Computed values

Compound; Case; Method; Remark; Adsorption energy (negative if bound) [eV]
InMe3 adsorbed on Ru(0001), with a quarter layer of O in hcp hollows (2×2); intact molecule, surface coverage 0.99 nm^-2; r²SCAN+rVV10; "not checked against measurements; at best metastable, as a reacted form is lower in r2SCAN+rVV10"; -1.43
O3 adsorbed on hydroxylated monoclinic HfO2(-111), with 2.3 terminal OH, 2.3 bridging OH and 2.3 H2O per nm²; coverage 0.76 per nm², intact; rev-vdW-DF2//r²SCAN+rVV10; not checked against measurements; -0.69